Computed values

Calculations on the Mo interstitial in m-HfO₂ (charge -1, spin 1/2, about C1 symmetry, nucleus: Mo with 5 O at 2.12 to 2.36 Å and 3 Hf at 2.53 to 2.82 Å, part of the defect and with the most spin) with HSE06 (remark: transition-metal guests' couplings missed their lab check; the orbital term is left out, and may be large) yield an isotropic ⁹⁵Mo hyperfine coupling a of 70.8 MHz and an axial ⁹⁵Mo hyperfine coupling b (A∥ = a + 2b) of 26.2 MHz.